| Formula | System | Functional | Remark | Result |
|---|---|---|---|---|
| amorphous SiO2 with 4.1 F per nm² | N atom (bonded to 2 C, and to Si of the surface) of intact adsorbed imidazole, coverage 0.69 per nm² | r2SCAN ΔSCF on r2SCAN+rVV10 geometries | not checked against measurements; one small patch, and a learned potential made the glass; the surface is metastable, as it has a lower form | core-level N 1s binding-energy shift (relative to N bonded to 2 C in gaseous imidazole) 2.37 eV; initial-state part of the N 1s shift (relative to N bonded to 2 C in gaseous imidazole) 3.47 eV; final-state (screening) part of the N 1s shift (relative to N bonded to 2 C in gaseous imidazole) -1.10 eV |
| gas-phase release of a singly charged chlorine cation from RhOCl2⁺ to form RhOCl | - | ωB97M-V//ωB97X-D3(BJ) | not checked against measurements; a ground state's spin is unsure | reaction energy for dissociation at 0 K 5.00 eV |
| bare W(110) | tetraisopropoxohafnium adsorbed on a full inhibitor layer of bis(dimethylamino)dimethylsilane (bound by SiMe2(NMe2)2 → SiC4H12N* + C2H6N*; 1.3 per nm²), 1.48 nm² cell | transition-state theory on rev-vdW-DF2//r2SCAN+rVV10 | not checked against measurements; with estimated vibrations | log10 of the rate coefficient for molecular desorption in s⁻¹ at 150 °C 11.4 |
| interstitial H in amorphous In-Ga-Zn-O with an In:Ga:Zn atomic ratio of 2:1:2 | 161-atom sample no. 6 | r2SCAN | a learned potential made the glass; the activation energy is too high, to judge by measurements | minimax barrier for long-range diffusion starting at the lowest-energy site, charge state +1 1.41 eV |
| InGaZnO4 (amorphous, bare surface) | C atom (bonded to 3 H and N; C-N 1.47 Å) of intact adsorbed Sn(NMe2)4, coverage 0.86 per nm² | HSE06 ΔSCF on r2SCAN+rVV10 geometries | not checked against measurements; one small patch, and a learned potential made the glass | ΔEB(C 1s) vs. gas-phase Sn[N(CH3)2]4 (C bonded to 3 H and N) 0.80 eV |
| N/Ti-terminated TiN(100) with adsorbed CHCCH | - | rev-vdW-DF2 | - | q_ads (Bader) -0.91 e; adsorption-induced work function shift Δφ for a surface area of 1.07 nm² per adsorbate 0.56 eV; highest harmonic vibrational frequency of the adsorbate 3084 1/cm |
| wurtzite GaN | V_Ga–F_N pair, net spin 1 μB at charge +2 and 2 μB at charge +1 | DD-r2SCAN | the spin is unsure; may be a broken-symmetry spin state; such values missed their lab check | photon energy of vertical emission on electron capture at charge +2, if radiative 2.35 eV; Franck-Condon photoionization energy for electron release from charge +1 3.55 eV; vertical photoluminescence energy for hole capture at charge +1 0.14 eV; vertical optical ionization energy, hole to the valence band, initial charge state +2 1.34 eV |
| M-phase (P21/c) HfO2 (-101) film with 16 layers of metal ions and vacuum on both sides | bare | one-shot HSE06 on r2SCAN+rVV10 orbitals and geometries | not checked against measurements | surface energy per unit area (mean of both faces) 1.47 J m-2; relative energy ΔE referenced to monoclinic P21/c bulk 198.6 meV per cation |
| breakdown of CH2CH already adsorbed on copper (111) into CH2* and CH* | - | harmonic transition-state theory on optB88-vdW//rev-vdW-DF2 | the same calculation in rev-vdW-DF2 missed its lab check on barriers | log₁₀ of the forward rate constant kf (s⁻¹) at 200 °C -4.5; log₁₀ of the forward rate constant kf (s⁻¹) at 300 °C -1.5; log₁₀ of the forward rate constant kf (s⁻¹) at 400 °C 0.6; log₁₀(k_−1/s⁻¹), reverse step, per site with θ = 1 for each reacting adsorbate, T = 300 °C 10.6 |
| wz-GaN:Mg,Ge with 16.7% Mg and 16.7% Ge as percentages of all cation sites | stress-free, one quasi-random Ga32Mg8Ge8N48 cell | r2SCAN | not checked against measurements | thickness-mode electromechanical coupling coefficient kt² 2.0 % |
| polar orthorhombic (Pca21) ZrO2 with Sr on 9.38% of the cation sites and compensating vacancies on 4.69% of the O sites | stress-free, one quasi-random Zr29Sr3O61 cell | r2SCAN+rVV10 | - | average Bader charge per Sr atom 1.60 e; average Bader charge per Zr atom 2.67 e; average Bader charge per O atom -1.35 e |
| surface step AlH3I* + ScI2* → AlH2I* + ScHI2* on the Al/Sc-terminated (111) face of Al3Sc | - | optB88-vdW//rev-vdW-DF2 | the same calculation in rev-vdW-DF2 missed its lab check; a pose with a barely broken bond is lower; the barrier may be too low, as DFT didn't follow the whole path; a lower minimum lies just before the saddle; the top lies below the separated reactants or products | E_act vs. separately adsorbed reactants -0.89 eV |